Computed values

B3N2P [I-4m2]; AM05; polycrystalline shear modulus in the Voigt-Reuss-Hill approximation 254.1 GPa; Hill-averaged Young's modulus 582.7 GPa; single-crystal elastic constant C11 615.2 GPa; single-crystal elastic constant C12 49.93 GPa; single-crystal elastic constant C13 144.0 GPa
lithium fluoride [Fm3̄m, cubic]; PBEsol; polycrystalline shear modulus in the Voigt-Reuss-Hill approximation 53.75 GPa; Hill-averaged Young's modulus 130.0 GPa; single-crystal elastic constant C11 132.4 GPa; single-crystal elastic constant C12 45.50 GPa; single-crystal elastic constant C44 61.97 GPa; max. Γ phonon freq. (computed cell) 461.3 cm⁻¹; vs lab value: shear modulus 45.8 GPa (single crystal, geometric mean [C44(C11-C12)/2]^1/2 from single-crystal stiffnesses), Young's modulus 91 GPa, C11 114 GPa (single crystal, 298 K, adiabatic), C12 42 GPa (cubic, single crystal, 298 K), C44 63.64 GPa (NaCl type, single crystal, 298 K)
yttrium phosphide [Fm3̄m, cubic]; PET-OMAD-S (machine-learned potential); polycrystalline shear modulus in the Voigt-Reuss-Hill approximation 57.40 GPa; Hill-averaged Young's modulus 142.9 GPa; single-crystal elastic constant C11 220.3 GPa; single-crystal elastic constant C12 29.84 GPa; single-crystal elastic constant C44 40.39 GPa; max. Γ phonon freq. (computed cell) 284.8 cm⁻¹
Cd₂HgS₂Se [I4̄m2, tetragonal]; PET-MAD-S 1.6 (machine-learned potential); polycrystalline shear modulus in the Voigt-Reuss-Hill approximation 13.70 GPa; Hill-averaged Young's modulus 37.87 GPa; single-crystal elastic constant C11 78.58 GPa; single-crystal elastic constant C12 34.76 GPa; single-crystal elastic constant C13 48.55 GPa; single-crystal elastic constant C33 62.02 GPa